Simulation summary

Formula, Space group, Method, Result
tetragonal YB2C2, "P4/mbm, no. 127", PBEsol, fully quasi-harmonic average linear thermal expansivity at room temperature using the PBEsol functional 6.3 ppm/°C; fraction of the positive thermal expansion canceled by negative-Grüneisen modes at room temperature (PBEsol) 0.0 %
orthorhombic LiNi2Ga3, "Immm, no. 71", PBEsol, fully quasi-harmonic average linear thermal expansivity at room temperature using the PBEsol functional 24.3 ppm/°C; fraction of the positive thermal expansion canceled by negative-Grüneisen modes at room temperature (PBEsol) 0.0 %; squared average CLTE at room temperature multiplied by the bulk modulus at 0 K (DFT-PBEsol) 50.5 J/(m³ K²)
PmTmMg2, Fm-3m, PBEsol, fully quasi-harmonic average linear thermal expansivity at room temperature using the PBEsol functional 15.6 ppm/°C; adiabatic temperature rise per unit pressure at room temperature (PBEsol) 8.6 K/GPa
rhombohedral Ti2BC, "R-3m, no. 166", "PBEsol, fully quasi-harmonic", fully quasi-harmonic average linear thermal expansivity at room temperature using the PBEsol functional 5.5 ppm/°C